Calculated properties

formula, space group, method, remark, result
monoclinic Co2Sb2Se5, #10, r²SCAN+rVV10, the magnetic order is undecided, largest atomic moment 1.13 μB; magnetisation 0.06 T; size of the spin polarisation at Fermi level 63 %; lead of parallel spins over the best other order 0.0 meV per magnetic atom
hexagonal YZr2Te3 (yttrium zirconium telluride), #187, r²SCAN+rVV10, -, energy above competing phases 55 meV/atom; states at Fermi level 0.35 per eV per atom
Li6Ni3Fe5CrO15, P-1, HSE06, the magnetic order is undecided, largest atomic moment 3.98 μB; magnetisation 1.39 T; lead of parallel spins over the best other order -12 meV per magnetic atom
trigonal InSnAs (indium tin arsenide), #164, r²SCAN+rVV10, -, net moment 0.00 μB/atom